DFT results

compound	space group	system	method	result
Ba2CaCu2HgO6	P4/mmm	(104) surface	DFT (r2SCAN)	surface energy σ 0.89 J/m²
Tl2SeCl4	No. 123	-	HSEsol	high-frequency dielectric constant 3.85; lowest optical phonon frequency at Γ 16 cm⁻¹; frequency of the highest optical mode at the Γ point (LO–TO splitting included) 273 cm⁻¹
BaPt	No. 63	-	DFT (r2SCAN)	modulus of rigidity (G) 18 GPa; Young's modulus (Y) 48 GPa
pyrochlore cadmium pyrotantalate(110) surface	-	-	DFT (r2SCAN)	surface energy σ 1.56 J/m²
In2SiSe	No. 122	-	r2SCANh	heat of formation -0.29 eV per atom
ZrIn(100) surface	No. 123	-	DFT (r2SCAN)	surface energy σ 1.53 J/m²
Hf3SiN(130) surface	No. 63	-	DFT (r2SCAN)	surface energy σ 1.78 J/m²
ZnWN2	No. 186	-	HSE06, on the structure from r2SCANh, of the electrons alone, at long wavelengths	refractive index from the HSE06 hybrid functional 3.304; birefringence Δn calculated with HSE06 0.539
cubic AgIn5S8	-	-	strained cells' levels (r2SCAN, without spin-orbit coupling)	hole deformation potential Ξh 1.5 eV
MgFe2PdO6	R3	-	DFT (r2SCAN)	modulus of rigidity (G) 84 GPa; Young's modulus (Y) 220 GPa
Mg3SbN	No. 221	-	AMSET without the carriers' screening of phonons (r2SCAN's bands fitted to HSE06's, with spin-orbit coupling)	relative contribution of polar optical phonons to hole scattering in the pure crystal at 900 K 98 %; AMSET p-type PF_best/PF_worst at 900 K and the optimal doping for the best axis 1.0; doping-optimised p-type AMSET power factor along the most favourable axis at 900 K 12.7 μW/(cm K²); electrical conductivity σ computed with AMSET for 10¹⁹ cm⁻³ hole doping at 900 K 31 S/cm; hole mobility at p = 10¹⁹ cm⁻³ and 900 K (AMSET) 19 cm²/(V s)
Na5AgI4	No. 139	-	strained cells' levels (r2SCAN, without spin-orbit coupling)	hole deformation potential Ξh 1.0 eV